Mg2SeTe in P4/mmm by WC -> conduction-band effective mass 0.24 m_e
Rb2AuCl in #123 by r2SCAN (remark: without LO-TO splitting) -> highest phonon wavenumber at q = 0 (without LO–TO splitting) 119 1/cm
GeSi5C2 in Pmm2 by r2SCAN -> formation energy from the elements 0.2 eV per atom
CdZn4O2Te3 in R3m by HSE06 -> formation energy from the elements -0.6 eV per atom